crystal & symmetry & case & theory & remark & ordinary weak-field Hall coefficient at 295 K (negative if electron-like) (field along a) [×10⁻¹⁰ m³/C] & ordinary weak-field Hall coefficient at 295 K (negative if electron-like) (field along c) [×10⁻¹⁰ m³/C] & ordinary weak-field Hall coefficient at 295 K (negative if electron-like) (averaged over directions) [×10⁻¹⁰ m³/C] \\
\hline
Zr5Pb3Sn & P63/mcm & r2SCAN structure & HSE06 + Boltzmann transport with a constant relaxation time & the same calculation in r2SCAN missed its lab check on Hall coefficients for a constant mean free path; so anisotropic that a polycrystal's value can lie far from the mean & -2.22 & 5.21 & 0.255 \\